DFT results

[rev-vdW-DF2] Ru(EtCp)2 adsorbed on Ru(10-15): longest C-H bond length in the adsorbate = 1.17 Å
[rev-vdW-DF2] CH3OH(ads) on Ir(111) with an initial EtCp coverage of 1.9 per nm², simulation cell of 1.61 nm² in the surface plane: longest C-H bond length in the adsorbate = 1.11 Å, length of the C–O bond in the adsorbed state = 1.42 Å, length of the O–H bond in the adsorbed state = 0.99 Å